crystal & symmetry & system & method & result \\
\hline
TiIr$_3$Ga$_2$ & P4/mmm & at 5 GPa & HSE06 & calculated energy band gap 0.00 eV \\
Sn$_3$Ge$_2$ & Cm & +3.6% shear strain between [100] and [010] & GFN1-xTB (tight binding) & strain energy per atom -1.321 meV atom⁻¹; tangential stress -0.606 GPa \\